{"formula": "KF", "sg": "Fm-3m", "xc": "GGA-PBEsol", "crystal density [g/cc]": 2.58, "ΔE vs. competing phases [meV/atom]": -499, "expt.": "density 2.52 g/cm³ (carobbiite, halite group)"}
{"formula": "GaLa3N", "sg": "Pm-3m", "xc": "r2SCAN+rVV10", "area-weighted mean surface energy from the Wulff construction [J/m^2]": 1.05, "percentage of total facet area from the dominant form in the equilibrium morphology [%]": 41, "Wulff shape flatness": 1, "elongation ratio of the Wulff shape": 1, "sphericity (Wulff construction)": 0.96, "formation energy at a particle size of 5 nm [eV atom⁻¹]": -0.768}